With DFT (r2SCAN), we obtain for polar orthorhombic Hf0.5Zr0.5O2 (space group Pca2_1) with 6.25% of the cations replaced by Gd and 6.25% by Ta (zero external stress, random alloy modelled by one Hf14Zr14Gd2Ta2O64 SQS) (remark: not checked against measurements) a ⟨ε_∞⟩ of 4.89. Calculations on dissociative ionization of gas-phase HfFCl by electron impact to give HfCl⁺ + F + 2e⁻ with PBE0-D3(BJ)//ωB97X-D3(BJ) (remark: not checked against measurements) yield a 0 K thermochemical limit for the reaction of 13.67 eV. With ωB97M-V//ωB97X-D3(BJ), we obtain for the gas-phase oxidative addition Ru(C2H5)Cp(CO) + Si2H6 → Ru(C2H5)(SiH3)2Cp(CO) (remark: this method missed its lab check on activation energies) a ΔH‡ (298 K, singlet path, vs. separated reactants) of 44.7 kJ mol⁻¹. Calculations on a Ga atom (bonded to 5 O at 1.83 to 2.09 Å) in amorphous phase of InGaZnO4 (270 K/ps quench) (quenched structure 3, no defects) with r²SCAN with semicore states (remark: such values missed their lab check; a learned potential made the glass) yield a quadrupole interaction constant C_Q of the ⁷¹Ga nucleus of -19.0 MHz. With r²SCAN with HSE06 band edges, we obtain for S replacing O in A-lanthanum oxide (1a site with 6 La and 6 O neighbours averaging 2.94 Å, best-case growth for this defect, Δμ_S = -5.01 eV and Δμ_O = -6.12 eV referenced to the elemental phases) (remark: the defect may not keep this charge in a larger cell; not checked against measurements) a formation energy at the VBM for charge state -1 of 6.43 eV and a formation energy at the VBM for charge state -2 of 11.81 eV. Calculations on the reaction Hf(NEtMe)4 → C12H31HfN4* + H* (by C-H scission; Hf(NEtMe)4 = tetrakis(ethylmethylamido)hafnium) on clean Ru(0001) surface (surface cell area 1.01 nm²) with r²SCAN+rVV10 (remark: crowded by its periodic images) yield a d_TS(C–H) of the bond cleaved in the reaction of 1.52 angstrom, a lower bound on the magnitude of the imaginary vibrational frequency at the transition state of 944 cm^-1 and a ZPE contribution to the energy of the transition state measured from the separated reactants of -0.16 eV. With r²SCAN + spin-orbit coupling, we obtain for Ti2Ni2In (space group P42/mnm) (r2SCAN structure) a (ρ₀λ)_a, constant mean free path of 28.0 ×10⁻¹⁶ Ω m², a resistivity–mean free path product for transport along c, constant-λ approximation of 8.91 ×10⁻¹⁶ Ω m² and a ρλ product (constant mean free path, from the direction-averaged conductivity) of 16.3 ×10⁻¹⁶ Ω m². With RPBE, we obtain for W on Si's site in RhSi (space group Pnma) (remark: not checked against measurements) a relative formation energy of W (most stable site = 0) under extreme Rh-rich conditions, at which a native defect forms at no energy cost of 0.00 eV, a relative formation energy of W (most stable site = 0) under extreme Si-rich conditions, at which a native defect forms at no energy cost of 3.51 eV and a formation energy above that of the most favorable W site, for chemical potentials at the middle of their allowed range of 0.67 eV. Calculations on the gas-phase DEA reaction RuI2(CO)2 + e⁻ → RuI(CO)2 + I⁻ with PBE0-D3(BJ)//ωB97X-D3(BJ) (remark: not checked against measurements) yield a 0 K thermochemical limit for the reaction of -0.84 eV. Calculations on a surface Si atom (bonded to 2 O and C, and to O of the adsorbate; 1.8 Å below the adsorbate-free surface's top heavy atom) beside reacted acetic acid (turned into C3H7O2 (with CH3 from the slab, on Si)) on amorphous SiO2 bearing 4.1 silicon-bound CH3 groups per square nanometer (areal coverage of 0.69 per square nanometer) with r²SCAN+rVV10 (remark: one small patch, and a learned potential made the glass; other products may be lower) yield an internuclear distance of the silicon-oxygen bond of 1.64 angstrom, an internuclear distance of the silicon-carbon bond of 1.84 angstrom and a surface–adsorbate Si–O bond length of 1.62 angstrom. Calculations on perovskite (BaTiO3)_8 containing 1 Ti-site Y and 1 O-site F (most stable configuration found, fully relaxed, P1 symmetry, pseudocubic a ≤ b ≤ c, clamped single-domain values at 0 K) with DFT-PBEsol (remark: the same calculation in r2SCAN+rVV10 missed its lab check; the cell is polar, so this may be a frozen ferroelectric's response) yield a mean static dielectric constant ε_0 of 34.3, a static relative permittivity along the a axis of 36.6, a static permittivity ε_b of 31.8 and an ε_c(0) of 34.6. With PBE0-D3(BJ), we obtain for the gas-phase reaction PMe2(iPr) → PMe2 + iPr a BDE_298 of 273.0 kJ mol⁻¹ and an entropy of reaction at 298 K and 1 bar of 200 J/(mol K). Calculations on the first transition state in the aqueous cleavage of the Zn-O bond of Zn(OH)(H2O)2-OZn(OH)(H2O)2 (a cluster model of an oxide of In, Ga, Zn or Sn, such as IGZO or ITO) by H2SO4 (3 further explicit waters, etchant at 1 mol/L, its parts already together, a path on which the metal first binds the new group; at this point: Zn-O forms) with B3LYP-D4/C-PCM yield a Zn-O bond distance (bond to the leaving group) of 1.944 angstrom, an imag. freq. (abs. value) of 57 cm^-1, an interatomic distance r(Zn-O) for the developing bond of 3.061 angstrom and an angle between the incoming and leaving groups at the reaction center of 82 deg. Calculations on a Si dangling bond (backed by three Si) near the interface of HfO2/SiO2 on Si(001) (0.4 Å into the Si from interface 1, the upper (001) face of Si against SiO2, total charge +1, reaction: Si-H + H in a bond of the channel → bare Si + H2) with HISS (remark: one path at one site in one model; the same calculation in HSE06 missed its lab check) yield a forward barrier height of 1.00 eV, an E_a,rev of 0.51 eV and an energy change of the reaction (products minus reactants) of 0.49 eV. With ωB97X-D3(BJ), we obtain for gaseous Bi(SH)3⁻ (doublet, anion of: tris(sulfanyl)bismuth) a smallest bismuth–sulfur internuclear separation (central atom to ligand) of 2.508 angstrom, a maximum Bi–S distance (central atom to ligand) of 2.770 angstrom, a smallest S–Bi–S valence angle of 86 deg and a max. bond angle S-Bi-S of 165 deg. With B2GP-PLYP-D3(BJ)//ωB97X-D3(BJ), we obtain for the gas-phase dissociative ionization e⁻ + Ru(OH)2 → Ru(OH)⁺ + OH + 2 e⁻ (remark: not checked against measurements) a 0 K thermochemical limit for the reaction of 11.62 eV.